ScAlGa6O12 (P1, triclinic), V_{O}⁰ center (site 11 of 12), 40-atom simulation cell, with respect to the elemental phases
functional: SevenNet-l3i5 (machine-learned potential)
formation enthalpy: 4.52 eV

Ga2AlP2As (Imm2, orthorhombic)
functional: PBE0@PBE
theoretical E_gap: 2.78 eV

hcp Li (P63/mmc), (0001) surface, 12.7 Å film
functional: GGA-PBE
average nearest-neighbour interatomic distance: 2.990 Å
film thickness (nucleus to nucleus): 9.803 Å
minimum distance between any two atoms: 2.979 Å

TlAlPAs(11-20) surface (P3m1, trigonal), 12.3 Å slab
functional: WC
ionization potential: 4.74 eV

Ta2NbCN2 (P1), Sb substituting for Nb, 1 in 6
functional: GGA-PBE
unit-cell parameter a: 2.962 Å
unit-cell parameter b: 5.248 Å
length of lattice vector c: 5.300 Å
avg. dopant–NN distance (6 neighbors): 2.326 Å
lattice volume change on a per-atom basis: 1.774 %

AlIn3P4 (P-43m, cubic), Al_{P}⁰ center, supercell of 32 atoms
functional: GGA-PBEsol
remark: doubtful: the moment doesn't fit the electron count, so bands are partly filled on this k-mesh
total spin moment m_s of the cell: 0.879 μ_B
highest spin moment of any atom: 0.060 μ_B

fcc Pt(001) surface, 6.0 Å slab
functional: GGA-PBE
E_vac − E_F: 5.65 eV
measured: Pt (fcc, Fm-3m): work function 5.65 eV (298 K)

In2GaP2Bi (P3m1, trigonal)
functional: DFT-LDA
electronic DOS in a window of about ±0.4 eV centered on the Fermi energy: 0.071 states/eV per atom

RuNiSi2 (P21, monoclinic), Si_{Ni}⁰ center, 32-atom simulation cell, with respect to the elemental phases
functional: GGA-PBE
remark: doubtful: it includes the strain energy of another functional's geometry
formation enthalpy: 3.08 eV

TaPbS2 (P63/mmc, hexagonal), Bi_{Pb} center, sublattice concentration 1/8
functional: r²SCAN
electronic DOS in a window of about ±0.4 eV centered on the Fermi energy: 0.285 states/eV per atom

SnGeBiSb3Se8, ultrathin sheet
functional: GGA-PBEsol
mixing enthalpy ΔH_mix with respect to SnGeBi4Se8 and SnGeSb4Se8 in the same 2D structure: 2.347 meV atom⁻¹

BiSbSeTe2 (P-1, triclinic), Sb_{i}⁰ center, 30-atom simulation cell, with respect to the elemental phases
functional: rev-vdW-DF2
formation enthalpy: 2.02 eV